First-principles data

NbO<sub>4</sub>Ru [I4<sub>1</sub>md], element: Ru by PBEsol+U+V (U and V by linear response) => band gap by PBEsol+U+V 2.40 eV
Ruddlesden-Popper Fe<sub>2</sub>O<sub>6</sub>Sr<sub>3</sub>, element: Fe by PBEsol+U+V (U and V by linear response) => band gap by PBEsol+U+V 2.47 eV